- atomic F adsorbed on Si(111), with one OH on each top Si atom, θ = 0.87 nm⁻²: rev-vdW-DF2//r²SCAN+rVV10 (remark: not checked against measurements; an idealized termination; a bond of the surface opens) adsorption energy E$_{ads}$ (negative = exothermic) -3.90 eV, adsorption energy referenced to half a gas-phase F$_2$ molecule -2.73 eV
- Sb in place of one Ir atom 2.3 Å below the Al/Ir-terminated IrAl(110) surface: BEEF-vdW on rescaled rev-vdW-DF2 geometries (remark: the same calculation in rev-vdW-DF2 missed its lab check on pure metals) formation energy of substitutional Sb at the Ir site relative to SbH$_3$(g) − 3/2 H$_2$(g) and Ir(s) 2.18 eV, energy change on moving the impurity to this site from an equivalent site 4.4 Å below the surface -1.22 eV
- amorphous Zn2SiO4, reaction Si-O + HF → Si-F + H-O of one molecule with one Si-O bond, at one 1.65 Å bond picked for a low product, with the attacked Si bonded to 4 O, and the leaving O to 1 Si and 2 Zn at angles of 119° and 123° to the bond: r²SCAN+rVV10 (remark: this method missed its lab check on reaction energies; a learned potential made the glass; other bonds change too; the search is unsure in glasses with a metal; the molecule splits at another bond first) reaction energy ΔE referenced to the isolated molecule and the bare glass, negative if favorable -1.14 eV
- amorphous Si3N4 with 4.3 NH2 and 4.3 NH per nm², reaction N-H* + HfCl4 → N-HfCl3* + HCl at a full inhibitor layer of 1,2,4-triazole (bound by triazole + NH2* → C2H2N3* + NH3; 3.4 per nm²), 1.16 nm² cell, gas at 10 Pa: transition-state theory on optB88-vdW//r²SCAN+rVV10 (remark: not checked against measurements; its edge-sharing tetrahedra may be unusually reactive; one patch of a glass that a learned potential made; the slab has a lower form; with estimated vibrations) log10(r$_{net}$ / s⁻¹) per site at 150 °C, competing reactions neglected -9.9, log10(r$_{net}$ / s⁻¹) per site at 250 °C, competing reactions neglected -5.5, log10(r$_{net}$ / s⁻¹) per site at 350 °C, competing reactions neglected -4.1